First-principles data

Within HSE06 on r2SCAN geometries, an O atom (bonded to 2 Ga and 1 Zn; 2.88 Å from the defect) at an O vacancy with one H 2.5 Å away (charge -1; as H on metal; the missing O was bonded to 4 In; the metals nearest to the vacant site are In at 1.9 Å, In at 2.0 Å, In at 2.5 Å, In at 2.7 Å and Ga at 3.6 Å) in low-density amorphous InGaZnO4 (5.53 g/cm³) (remark: such values missed their lab check; a learned potential made the glass; metals trap two of the electrons, and in HSE06 such forms are almost never as stable as charge +1; includes a lasting rearrangement of the glass) is found to have a C_Q (e²qQ/h) of ¹⁷O of 5.99 MHz.